Computed values

PBEsol on r2SCAN geometries run on niobium diboride (NbB₂) [P6/mmm], Coᵢ migration (remark: not checked against measurements) finished: migration barrier within the (001) plane = 2.11 eV, E_m (3D) = 2.45 eV, formation energy of the highest transition state for Co migration, referenced to bulk Co = 6.63 eV, relative energy of the true interstitial configuration, referenced to the most stable configuration with the atom on a host site = 2.23 eV, activation energy for migration as a true interstitial, with no stop on a host atom's site = -0.11 eV